Calculated properties

Task: estimate the transition-state theory on optB88-vdW//r²SCAN+rVV10 result for the reaction [C4H12NSi]* + Ru(C6H6)(chd) → [C4H12NSi]Ru(C6H6)* + chd (Ru(C6H6)(chd) = (benzene)(1,3-cyclohexadiene)ruthenium) at a full inhibitor layer of bis(dimethylamino)dimethylsilane (bound by SiMe2(NMe2)2 + H* → SiC4H12N* + C2H7N; 2.1 per nm²), less one molecule per cell, on OH-terminated amorphous SiO2 (4.1 OH nm⁻²) (1.45 nm² periodic slab, gas held at 10 Pa) (remark: not checked against measurements; a spectator ligand has slipped on or left its metal; an unconfirmed saddle; one patch of a glass that a learned potential made; the reference layer relaxed to a lower form; the slab has a lower form; with estimated vibrations).
Answer: log10 of the net rate per site in s⁻¹, ignoring competing reactions (150 °C) -20.5, log10 of the net rate per site in s⁻¹, ignoring competing reactions (250 °C) -16.8 and log10 of the net rate per site in s⁻¹, ignoring competing reactions (350 °C) -14.3